{"formula": "tungsten disilicide", "sg": "I4/mmm, #139", "case": "Nb substituting for W at the (110) stacking fault, with a shift of 1/4[1-11]", "xc": "DFT-r2SCAN", "remark": "not checked against measurements", "segregation energy at the site closest to the fault plane (negative = bound) [eV]": -0.100, "E_seg at the most stable site near the fault, negative for binding [eV]": -0.139}
{"formula": "alpha-aluminum oxide", "sg": "R-3c, #167", "case": "nearest-neighbor C_O–N_O pair, charge +2, spin 1/2, about C1 symmetry, nucleus: Al with 4 O at 1.78 to 2.06 Å, 1 N at 1.97 Å and 1 C at 2.14 Å, 2.14 Å from the atom with the most spin", "xc": "r2SCAN on HSE06 geometries", "remark": "the isotropic part lacks core polarization", "isotropic hyperfine parameter a for ²⁷Al [MHz]": -3.82, "axial part b of the aluminum-27 hyperfine interaction (A∥ = A_iso + 2b) [MHz]": 4.18}
{"formula": "amorphous HfSiO4", "case": "one H2 molecule, at one cell's lowest site, centred 2.56 Å from the nearest atom of the undisturbed glass, closest contact H to O 2.45 Å", "xc": "r2SCAN on r2SCAN+rVV10 geometries", "remark": "not checked against measurements; a learned potential made the glass", "E_sol (vs. free gas, < 0 if bound) [eV]": -0.17}
{"formula": "diffusion of the Co self-interstitial in bulk CoAl", "xc": "DFT-PBEsol", "remark": "the same calculation in r2SCAN missed its lab check; not relaxed in its magnetic state", "migration energy [eV]": 0.44}